Calculated properties

According to PBEsol on r2SCAN geometries, substitutional Ge on the C site at the (111) extrinsic stacking fault in SiC (carborundum) in F-43m (charge state 0) (remark: not checked against measurements) has a ΔE_seg (site adjacent to the fault plane, nearest position, negative = segregation favored) of -0.030 eV.
At the r2SCAN level, Be_Ru at the (10-11) CTB in Ru (elemental ruthenium) in P6_3/mmc (remark: not checked against measurements) shows an E_seg at the tighter in-plane site of the fault, negative for binding of -0.732 eV.